pristine monoclinic ZrO2(-111), C atom (bonded to 3 H and Ga, and to Zr of the surface) of intact adsorbed GaMe3, at a coverage of 0.75/nm² | r²SCAN ΔSCF on r²SCAN+rVV10 geometries (remark: not checked against measurements) | core-level C 1s binding-energy shift (relative to C bonded to 3 H and Ga in gaseous GaMe3): -1.04 eV | initial-state part of the C 1s shift (relative to C bonded to 3 H and Ga in gaseous GaMe3): 0.34 eV | final-state (screening) part of the C 1s shift (relative to C bonded to 3 H and Ga in gaseous GaMe3): -1.38 eV
low-cristobalite SiO2 (101) facet terminated by single silanols at 4.9/nm², C atom (in C13H17Hf; bonded to 3 H and C; one of 2 alike) of the adsorbed product of the step O-H* + Hf(MeCp)2Me(OMe) → O-Hf(MeCp)2Me* + MeOH, at a coverage of 0.61/nm² | HSE06 ΔSCF on r²SCAN+rVV10 geometries (remark: not checked against measurements; the product may have lower forms) | core-level C 1s binding-energy shift (relative to C bonded to 3 H and C in gaseous Hf(MeCp)2Me(OMe)): -0.30 eV
hydroxylated m-HfO2(-111) slab with 2.3 singly coordinated and 2.3 bridge-bonded OH groups per nm² of surface, C atom (bonded to 2 H, C and Ru) of intact adsorbed RuCpEt(CO)2, at a coverage of 0.76/nm² | PBEsol ΔSCF on r²SCAN+rVV10 geometries (remark: not checked against measurements) | core-level C 1s binding-energy shift (relative to C bonded to 2 H, C and Ru in gaseous RuCpEt(CO)2): -0.34 eV
uncovered (110) face of tantalum, C atom (in C2H5Ga; bonded to 2 H, C and Ga) of reacted GaEt3 (split into C2H5Ga (on Ta), C2H5 (on Ta), C2H4 (on Ta) and H (on Ta)), at a coverage of 0.81/nm² | RPBE ΔSCF on r²SCAN+rVV10 geometries (remark: not checked against measurements; other products may be lower; a charge-transfer final state, so the main line may lie higher) | core-level C 1s binding-energy shift (relative to C bonded to 2 H, C and Ga in gaseous GaEt3, after adding the adsorbate-free surface's work function): -0.86 eV
SiO2 on the basal planes of 4H-SiC, C atom (bonded to 3 Si at 1.78 to 1.79 Å; 1.9 Å from the defect's centre; 6.4 Å into the 4H-SiC from the interface at the Si face (0001) of 4H-SiC) at a Si vacancy (charge -2; 5.8 Å into the 4H-SiC from the interface at the Si face (0001) of 4H-SiC) in a stack | PBEsol ΔSCF on HSE06 geometries (remark: atoms' shifts narrowly missed their lab check; one small model of the interface) | core-level C 1s binding-energy shift (relative to the same atom without the defect): -2.43 eV | initial-state part of the C 1s shift (relative to the same atom without the defect): -2.25 eV | final-state (screening) part of the C 1s shift (relative to the same atom without the defect): -0.18 eV
Si(100)(2×1) with 0.5 ML NH2 and 0.5 ML H paired on each dimer, with NH2 confined to one side of the row, C atom (in C5H8O2; bonded to 3 H and C; one of 2 alike) of reacted acetylacetone (enol) (inserted into a surface Si-Si bond), at a coverage of 0.85/nm² | PBEsol ΔSCF on r²SCAN+rVV10 geometries (remark: not checked against measurements; other products may be lower) | core-level C 1s binding-energy shift (relative to C bonded to 3 H and C in gaseous Hacac, a mean over 2 such atoms): -1.66 eV
hydroxylated hexagonal La2O3(0001), with 10.0 OH per nm², C atom (in C4H13N2OZr; bonded to 3 H and N; one of 4 alike) of the adsorbed product of the step O-Zr(NMe2)3* + H2O → O-Zr(NMe2)2(OH)* + HNMe2 (earlier: Zr(NMe2)4 binds at O-H and loses NMe2 as HNMe2), coverage 0.83 per nm² | HSE06 ΔSCF on r²SCAN+rVV10 geometries (remark: not checked against measurements; one of several forms of this termination; the surface is metastable, as it has a lower form; the product may have lower forms; a little less sure, as it converged slowly) | core-level C 1s binding-energy shift (relative to C bonded to 3 H and N in gaseous Zr(NMe2)4, a mean over 8 such atoms): -1.74 eV
uncovered (111) face of platinum, C atom (in C2H5Al; bonded to 2 H, C and Al) of reacted AlEt3 (split into C2H5Al (on Pt) and 2 × C2H5 (on Pt)), at a coverage of 0.94/nm² | RPBE ΔSCF on r²SCAN+rVV10 geometries (remark: not checked against measurements; other products may be lower) | core-level C 1s binding-energy shift (relative to C bonded to 2 H, C and Al in gaseous AlEt3, after adding the adsorbate-free surface's work function): -0.37 eV
bare 4H-SiC(11-20), C atom (bonded to 3 H and C; one of 2 alike) of intact adsorbed acetylacetone (enol), coverage 0.93 per nm² | r²SCAN ΔSCF on r²SCAN+rVV10 geometries (remark: not checked against measurements; at best metastable, as a reacted form is lower) | core-level C 1s binding-energy shift (relative to C bonded to 3 H and C in gaseous Hacac, a mean over 2 such atoms): -1.54 eV | initial-state part of the C 1s shift (relative to C bonded to 3 H and C in gaseous Hacac, a mean over 2 such atoms): 0.09 eV | final-state (screening) part of the C 1s shift (relative to C bonded to 3 H and C in gaseous Hacac, a mean over 2 such atoms): -1.63 eV
bare β-Si3N4(0001), C atom (bonded to H and 2 O, and to N of the surface) of intact adsorbed HCOOH, coverage 0.67 per nm² | PBEsol ΔSCF on r²SCAN+rVV10 geometries (remark: not checked against measurements; the surface is metastable, as it has a lower form; at best metastable, as a reacted form is lower) | core-level C 1s binding-energy shift (relative to C bonded to H and 2 O in gaseous HCOOH): -1.12 eV
uncovered (111) face of rhodium, C atom (bonded to H and 2 C, and to Rh of the surface; one of 5 alike) of intact adsorbed aniline, at a coverage of 1.01/nm² | r²SCAN ΔSCF on r²SCAN+rVV10 geometries (remark: not checked against measurements) | core-level C 1s binding-energy shift (relative to C bonded to H and 2 C in gaseous aniline, a mean over 5 such atoms, after adding the adsorbate-free surface's work function): -0.44 eV | initial-state part of the C 1s shift (relative to C bonded to H and 2 C in gaseous aniline, a mean over 5 such atoms, after adding the adsorbate-free surface's work function): 2.29 eV | final-state (screening) part of the C 1s shift (relative to C bonded to H and 2 C in gaseous aniline, a mean over 5 such atoms, after adding the adsorbate-free surface's work function): -2.73 eV
uncovered (100) face of copper, C atom (in C2H6N; bonded to 3 H and N; one of 2 alike) of reacted Sn(NMe2)4 (split into C6H18N3Sn (on Cu) and C2H6N (on Cu)), at a coverage of 0.99/nm² | PBEsol ΔSCF on r²SCAN+rVV10 geometries (remark: not checked against measurements; other products may be lower) | core-level C 1s binding-energy shift (relative to C bonded to 3 H and N in gaseous Sn(NMe2)4, after adding the adsorbate-free surface's work function): -1.50 eV
Cl/Si0.5Ge0.5(100)-(2×1) with two Cl per dimer, one on each atom, C atom (in C6H16NSi; bonded to H, N and 2 C; one of 2 alike) of reacted SiH3(NiPr2) (split into C6H16ClNSi (with Cl from the slab, with no bond to the surface) and H (on Ge)), at a coverage of 0.82/nm² | HSE06 ΔSCF on r²SCAN+rVV10 geometries (remark: not checked against measurements; one random arrangement of the alloy; other products may be lower) | core-level C 1s binding-energy shift (relative to C bonded to H, N and 2 C in gaseous SiH3(NiPr2)): -0.38 eV
clean cubic TaN(100) in a distorted geometry, C atom (bonded to 3 C and Ru) of intact adsorbed Ru(EtCp)2, at a coverage of 0.65/nm² | r²SCAN ΔSCF on r²SCAN+rVV10 geometries (remark: not checked against measurements; the thin slab distorts; the surface is metastable, as it has a lower form; a lower magnetic state wasn't used; partly dissociated, with a bond stretched by over 18%; the slab is probably too thin, so it may be 0.4 eV off; a bond of the surface opens) | core-level C 1s binding-energy shift (relative to C bonded to 3 C and Ru in gaseous Ru(EtCp)2, after adding the adsorbate-free surface's work function): -1.82 eV | initial-state part of the C 1s shift (relative to C bonded to 3 C and Ru in gaseous Ru(EtCp)2, after adding the adsorbate-free surface's work function): 0.21 eV | final-state (screening) part of the C 1s shift (relative to C bonded to 3 C and Ru in gaseous Ru(EtCp)2, after adding the adsorbate-free surface's work function): -2.03 eV
0.25 ML O(fcc)/Ir(111)-(2×2), C atom (in C3H9AlN; bonded to 3 H and N; one of 3 alike) of reacted AlH3(NMe3) (split into C3H11AlN (on Ir and O) and H (on Ir)), at a coverage of 0.98/nm² | RPBE ΔSCF on r²SCAN+rVV10 geometries (remark: not checked against measurements; other products may be lower; the hole is probably overscreened in this small cell) | core-level C 1s binding-energy shift (relative to C bonded to 3 H and N in gaseous AlH3(NMe3), after adding the adsorbate-free surface's work function): 0.39 eV
hydroxylated wurtzite ZnO(0001) (5.6 bridging OH/nm²), C atom (bonded to O and Mo, and to O of the surface) of intact adsorbed Mo(CO)6, at a coverage of 0.92/nm² | HSE06 ΔSCF on r²SCAN+rVV10 geometries (remark: not checked against measurements; the slab has an unscreened polarization field; a bond of the surface opens; less sure, as electrons probably drifted into a level that the hole pulls down) | core-level C 1s binding-energy shift (relative to C bonded to O and Mo in gaseous hexacarbonylmolybdenum): -3.83 eV
ordered Hf0.5Zr0.5O2 (Pc), W substituting for Hf neighboring C substituting for O (WHf–CO), polar orthorhombic phase, Hf and Zr in alternate (001) planes, charge 0, on the O site with 2 Hf at 2.04 to 2.13 Å and 1 Zr at 2.17 Å, atom: C with 1 W at 1.78 Å, 1 Hf at 2.28 Å and 1 Zr at 2.31 Å, part of the defect | PBEsol ΔSCF on r²SCAN geometries (remark: such values missed their lab check) | core-level C 1s binding-energy shift (relative to C on O's site at charge -2): 1.65 eV
Mo(110), with half a layer of O in threefold hollows (2×1), C atom (in C9H21O3Ti; bonded to H, O and 2 C; one of 3 alike) of reacted Ti(OiPr)4 (split into C9H21O3Ti (on Mo and O) and C3H7O (on Mo)), coverage 0.55 per nm² | r²SCAN ΔSCF on r²SCAN+rVV10 geometries (remark: not checked against measurements; other products may be lower) | core-level C 1s binding-energy shift (relative to C bonded to H, O and 2 C in gaseous Ti(OiPr)4, after adding the adsorbate-free surface's work function): -0.58 eV | initial-state part of the C 1s shift (relative to C bonded to H, O and 2 C in gaseous Ti(OiPr)4, after adding the adsorbate-free surface's work function): 1.27 eV | final-state (screening) part of the C 1s shift (relative to C bonded to H, O and 2 C in gaseous Ti(OiPr)4, after adding the adsorbate-free surface's work function): -1.85 eV
beta-Ga2O3 (010) (clean surface), C atom (bonded to O and Mo, and to O of the surface) of intact adsorbed Mo(CO)6, at a coverage of 0.73/nm² | r²SCAN ΔSCF on r²SCAN+rVV10 geometries (remark: not checked against measurements; the surface is metastable, as it has a lower form; less sure, as electrons probably drifted into a level that the hole pulls down) | core-level C 1s binding-energy shift (relative to C bonded to O and Mo in gaseous hexacarbonylmolybdenum): 0.45 eV | final-state (screening) part of the C 1s shift (relative to C bonded to O and Mo in gaseous hexacarbonylmolybdenum): -1.44 eV
hydroxylated (001) face of anatase-phase TiO2 bearing 4.7 terminal OH groups per square nanometer, C atom (in C7H18NSi, which has no bond to the surface; bonded to 2 H, N and C; one of 2 alike) of reacted trimethyl(pyrrolidino)silane (turned into C7H18NSi (with H from the slab, with no bond to the surface)), at a coverage of 0.78/nm² | r²SCAN ΔSCF on r²SCAN+rVV10 geometries (remark: not checked against measurements; the real surface's full reconstruction is left out; other products may be lower) | core-level C 1s binding-energy shift (relative to C bonded to 2 H, N and C in gaseous SiMe3(NC4H8)): 0.97 eV | initial-state part of the C 1s shift (relative to C bonded to 2 H, N and C in gaseous SiMe3(NC4H8)): 1.98 eV | final-state (screening) part of the C 1s shift (relative to C bonded to 2 H, N and C in gaseous SiMe3(NC4H8)): -1.01 eV
pristine p(2×2)-reconstructed Ge(100) with buckled dimers, C atom (in C2H5; bonded to 3 H and C) of reacted AlEt3 (split into C4H10Al (on Ge) and C2H5 (on Ge)), at a coverage of 0.78/nm² | r²SCAN ΔSCF on r²SCAN+rVV10 geometries (remark: not checked against measurements; other products may be lower) | core-level C 1s binding-energy shift (relative to C bonded to 3 H and C in gaseous AlEt3): -1.09 eV | initial-state part of the C 1s shift (relative to C bonded to 3 H and C in gaseous AlEt3): 0.68 eV | final-state (screening) part of the C 1s shift (relative to C bonded to 3 H and C in gaseous AlEt3): -1.77 eV
monoclinic HfO2(001) slab confined between the (001) faces of two Ti3AlC electrodes, C atom (bonded to 1 Si at 1.99 Å and 5 Ti at 2.01 to 2.10 Å; bonded to the added Si; 2.0 Å into the electrode from the electrode's outer plane) at Si on Ti's site (in the electrode's outer plane) in a stack | r²SCAN ΔSCF (remark: atoms' shifts narrowly missed their lab check; one small model of the interface; atoms move off their sites; the stack's own moments are left out) | core-level C 1s binding-energy shift (relative to the same atom without the defect): 0.35 eV
hydroxylated bixbyite In2O3(111), with 3.4 bridging OH per nm², C atom (in C6H6N; bonded to H and 2 C; one of 5 alike) of the adsorbed product of the step OH* + aniline → NHPh* + H2O, coverage 0.56 per nm² | PBEsol ΔSCF on r²SCAN+rVV10 geometries (remark: not checked against measurements; the product may have lower forms) | core-level C 1s binding-energy shift (relative to C bonded to H and 2 C in gaseous aniline, C-C 1.39 to 1.40 Å): -1.37 eV
diamond (carbon), S substitutional neighboring a S substitutional (SC–SC), charge 0, atom: C with 4 C at 1.54 to 1.59 Å, 2.5 Å from the defect | HSE06 ΔSCF on r²SCAN geometries (remark: such values missed their lab check; one k-point can split like atoms by about 0.3 eV) | core-level C 1s binding-energy shift (relative to the perfect crystal): 0.12 eV